Calculated properties

At the r2SCAN+D3(BJ) level, Sb2SnSe5 (space group P1) ((001) biaxial strain, ε = -1.6%) (remark: without LO-TO splitting) shows a maximum zone-center phonon frequency (no LO-TO splitting) of 250 cm-1. According to r2SCAN+rVV10, CoInSi (space group P21/m) ((010) biaxial strain, ε = +3%) has an electronic density of states near the Fermi level (within about 0.2 eV) of 0.511 states/eV per atom, an E_strained − E_unstrained of 17.73 meV per atom and a direction-averaged in-plane stress σip (positive for tension) of 5.811 GPa. According to r²SCAN, Ti2CuAl3 (space group P3m1) has a mean atomic volume of 15.7 Å³/atom. At the r2SCAN-L level, LaLu3S4F4 (space group Imm2) shows a mean atomic volume of 16.8 Å³/atom. At the r²SCAN level, Cd3Hg2S2Te3 (space group Imm2) shows a density ρ of 6.343 g/cm^3, a mean nearest-neighbour distance of 2.673 Å, an a of 4.454 Å, a unit-cell parameter b of 22.34 Å, a lattice parameter c of 6.236 Å and a mean bond length between the Hg site and its 4 nearest neighbours of 2.765 Å. According to WC, RbLi2Sb (space group R-3m) has a ΔHf of -0.61 eV atom⁻¹. At the SOGGA11 level, NiAlP (space group F-43m) shows a mean atomic volume of 14.3 Å³/atom. At the r²SCAN level, PbTe2 (space group I4/mcm) shows an electronic density of states near the Fermi level (within about 0.2 eV) of 0.059 states/eV per atom.